DFT results

a free-standing rutile (P42/mnm) TiO2(101) slab with 6 cation layers (pristine surfaces, ε_biaxial = +2%) was studied in r2SCAN on r2SCAN+rVV10 geometries (remark: not checked against measurements; these methods wrongly put other TiO2 phases below rutile), where its energy relative to the bulk rutile (P42/mnm) phase without strain equals 342.1 meV per cation and its energy of the equally strained crystal that it was cut from relative to the bulk rutile (P42/mnm) phase without strain equals 22.6 meV per cation.